Simulation summary

We ran DFT (r2SCAN) on Mg4La6BC [C2/m] and found that its cell volume per atom is 29.0 A^3/atom.

We ran r²SCAN+SOC on a scandium substitutional on niobium (Sc_Nb) (site 3 of 3) in Nb5Si3 [I4/mcm] (5% Sc-doped) and found that its density of states within about 0.4 eV of the Fermi energy is 0.350 states/eV per atom.

We ran HSE12s on a manganese substitutional on titanium (Mn_Ti) in alpha-Ti2O3 (substituted fraction x = 1/16) and found that its max. atomic spin moment m_s is 4.404 μB.

When a neutral vanadium vacancy (Vac_V) (site 1 of 4) in V15Al [Pm-3m] (aluminum-rich, 32 atoms/cell) is calculated with hybrid DFT (HSE06) (remark: doubtful: it includes the strain energy of another functional's geometry), the formation enthalpy is 2.20 eV.

We ran DFT (r2SCAN) on MnFe7 [I4/mmm] (remark: doubtful) and found that its bulk modulus B is 158 GPa.

We ran DFT (LDA) on a (010) slab of Au3Ag4 [Immm] (10.2 Å thick layer) and found that its work function Φ is 4.76 eV.

When a titanium substitutional on scandium (Ti_Sc) (4-fold site) in Sc2CrC2 [C2/m] (substituted fraction x = 1/12) is calculated with DFT (PBEsol), the substitution energy E_sub is -0.24 eV.

When a thallium substitutional on indium (Tl_In) in In2CuMnS4 [I-42m] (substituted fraction x = 1/8) is calculated with HSE12s, the max. atomic spin moment m_s is 4.529 μB.

We ran optPBE-vdW on a (001) slab of CoPt2 [Cmcm] (5.7 Å thick layer) (remark: doubtful: it includes the strain energy of another functional's geometry) and found that its surface formation energy is 2.15 J m⁻².

When a neutral P vacancy (site 1 of 5) in In5GaP5As [Pmm2] (24-atom cell, from the pure elements) is calculated with hybrid DFT (HSE06) (remark: doubtful: it includes the strain energy of another functional's geometry), the formation enthalpy is 2.75 eV.

We ran MACE-MPA-0 (machine-learned potential) on Ti12C3ON2 [Cmm2] and found that its cell volume per atom is 12.6 A^3/atom.

We ran r²SCAN+SOC on a gallium substitutional on gold (Ga_Au) in A15 Nb3Au (substituted fraction x = 1/8) (remark: doubtful: it includes the strain energy of another functional's geometry) and found that its substitution energy E_sub is -0.65 eV.

We ran r²SCAN+SOC on a (10-10) slab of KSrSb [P6_3/mmc] (10.0 Å thick layer) (remark: doubtful: it includes the strain energy of another functional's geometry) and found that its surface formation energy is 0.91 J m⁻².

We ran SevenNet-0 (machine-learned potential) on a lead substitutional on tantalum (Pb_Ta) (next to 13 Mn and 3 Ta) in TaMn3 [P3m1] (substituted fraction x = 1/9) (remark: not the ground state) and found that its substitution energy E_sub is 3.17 eV.

We ran rVV10 on a neutral Ge vacancy (site 2 of 5) in Sn3Ge5Se5Te3 [Pm] (32-atom cell, from the pure elements) (remark: doubtful: the cells may differ in a second way, such as a distortion that only some of them made, so their differences needn't come from the stated change) and found that its formation enthalpy is 0.82 eV.

We ran hybrid DFT (HSE06) on a neutral sulfur vacancy (V_S) in RbFeS2O8 [P-3] (36-atom host supercell) (remark: not the ground state) and found that its mean outward relaxation of the nearest neighbours around the defect is -0.240 angstrom and its largest displacement of a host atom is 1.411 angstrom.

When a (110) slab of Pt5NiCu4 [P4/mmm] (7.7 Å thick layer) is calculated with MACE-MPA-0 (machine-learned potential), the surface formation energy is 1.75 J m⁻².

When a sheet of SnPtS2Se2 [Cm] (1 layer) is calculated with r²SCAN+D3(BJ)-ATM+SOC (remark: doubtful), the valence band maximum below the vacuum level is 5.67 eV.

We ran DFT (r2SCAN) on NbVNi12In2 [I4/mmm] and found that its ρ_calc is 9.300 g/cc, its average nearest-neighbor distance ⟨d_NN⟩ is 2.501 angstrom, its a is 5.154 angstrom, its c-axis length is 14.49 angstrom, its average distance d_avg from V to the 12 nearest atoms is 2.502 angstrom and its average distance d_avg from Nb to the 12 nearest atoms is 2.546 angstrom.

When Y2PtTe [R3m] is calculated with DFT (r2SCAN), the E_form is -1.45 eV atom⁻¹.

When a gallium substitutional on germanium (Ga_Ge) in wurtzstannite Cu2HgGeS4 (substituted fraction x = 1/4) is calculated with DFT (PBEsol), the substitution energy E_sub is -0.64 eV.

When Sc5Bi4Te [I4/m] is calculated with DFT (PBEsol), the E_form is -0.84 eV atom⁻¹.

We ran DFT (r2SCAN) on La2Pd5Ge2 [P4/mmm] and found that its a is 4.377 angstrom and its c-axis length is 8.999 angstrom.

We ran PET-OMat-S (machine-learned potential) on a beryllium substitutional on platinum (Be_Pt) in A15 Nb3Pt (substituted fraction x = 1/8) and found that its substitution energy E_sub is 2.20 eV.